Simulation summary

Formula  Symmetry  System  Method  out-of-plane strain ε_⊥ for the (0001) orientation [%]
TiSiC2  R3m  -0.75% biaxial strain in the (0001) plane  GGA-PBEsol  0.409